CuAl$_2$AsS$_2$ in I$\bar{4}$m2, on the lattice of CuGa2AsS2 | PET-OMAD-S (machine-learned potential) | lowest zone-center optical phonon frequency (negative if imaginary) 75.11 cm^-1